Compound & Space group & Case & Functional & Remark & Result \\
\hline
La$_3$CuGe$_3$ & Imm2, no. 44 & -1% biaxial strain in the (001) plane & MACE-MPA-0 (machine-learned potential) & without LO-TO splitting & highest zone-center phonon frequency 212 cm⁻¹ \\
Hf$_2$BC & Amm2, no. 38 & - & HSE06 & - & volume 12.1 Å³ per atom \\
CsAlC$_2$S$_6$ & R-3, no. 148 & - & SevenNet-0 (machine-learned potential) & - & volume 24.9 Å³ per atom \\
Zr4TaAl & Amm2 & - & PBEsol & - & density of states within about 0.4 eV of the Fermi level 1.061 states/eV per atom; shear modulus (Hill average) 29.14 GPa; Young's modulus (Hill average) 80.65 GPa; highest zone-centre vibration of the computed cell 274.9 cm⁻¹; Poisson's ratio (Hill average) 0.384; longitudinal speed of sound in a polycrystal 4.435 km/s \\
La$_3$YO & Pm-3m, no. 221 & at 1 GPa & SCAN+rVV10 & - & density of states within about 0.2 eV of the Fermi level 0.750 states/eV per atom \\
Ga$_2$GeSe & I-42d, no. 122 & at 2 GPa & r2SCAN & - & lowest optical phonon at the zone centre (negative if imaginary) 67.20 cm⁻¹ \\
MgAg$_2$SnTe$_4$ & I-4, no. 82 & - & PET-MAD-S 1.6 (machine-learned potential) & - & volume 33.6 Å³ per atom \\
Ba$_2$Co$_2$OSe$_2$F$_2$ & I4/mmm, no. 139 & - & SevenNet-l3i5 (machine-learned potential) & - & lowest optical phonon at the zone centre (negative if imaginary) 57.92 cm⁻¹ \\
Hf$_3$TaP$_4$ & P3m1, no. 156 & - & r2SCAN & - & calculated band gap 0.00 eV \\
RbAuH2 & R-3m & - & PBEsol & - & calculated smallest direct gap 3.347 eV \\
Nb$_5$Ni & P4/mmm, no. 123 & - & RPA@r2SCAN & - & formation energy -0.02 eV per atom \\
SrNiAuZn$_2$ & Cmcm, no. 63 & - & HSE06 & - & formation energy -0.32 eV per atom \\
Zr4TiZn & P4/mmm & - & MACE-MPA-0 (machine-learned potential) & doubtful: it relaxed to a cell whose proportions differ from the given one's by over 8% & formation energy -0.06 eV per atom \\
Nb$_2$RuNi & P4/mmm, no. 123 & - & LDA & - & lowest optical phonon at the zone centre (negative if imaginary) 131.7 cm⁻¹ \\
BeCu$_2$GeTe$_4$ & I-4, no. 82 & - & HSE06 & - & calculated band gap 0.81 eV \\
Ti$_3$Ir$_2$Pt & P4/mmm, no. 123 & +2.4% biaxial strain in the (001) plane, other dimensions held & r2SCAN & without LO-TO splitting & highest zone-center phonon frequency 288 cm⁻¹ \\